Ru2PtNiAl4 (R-3m), (11-20) surface, 10.5 Å film by r²SCAN+rVV10 (remark: doubtful) -> density of electronic states g(E) within roughly 0.2 eV on either side of the Fermi level 0.352 states/eV per atom
Sn2AuPd8 (Immm) by DFT (PBEsol) -> volume per atom 16.2 A^3/atom
W4Nb (100) surface (C2/m), 13.0 Å film by DFT (r2SCAN) -> ⟨d_NN⟩ 2.662 Å, film thickness (nucleus to nucleus) 11.42 Å, separation of the closest pair of atoms 2.583 Å
IrFeTi2 (110) surface (P4/mmm), 6.3 Å film by DFT (PBEsol) -> specific surface energy 2.44 J/m²
ZrTi3Co4Ge4 (Cm) by PET-OMat-S (machine-learned potential) -> volume per atom 14.6 A^3/atom
PtGe2, thin (110)-oriented layer, about 11 Å thick by DFT (PBEsol) -> density of electronic states g(E) within roughly 0.2 eV on either side of the Fermi level 0.381 states/eV per atom
Nb3Ti4 (110) surface (I4/mmm), 9.2 Å film by DFT (r2SCAN) -> work function φ 4.56 eV
HgCd4Se2Te3 (R3m) by Stillinger-Weber (force field) -> elastic tensor component C44 19.78 GPa, Voigt-Reuss-Hill Poisson ratio ν_VRH 0.297, polycrystalline longitudinal sound velocity 3.460 km s⁻¹, polycrystalline transverse sound velocity 1.859 km s⁻¹, θ_D^el 196.0 K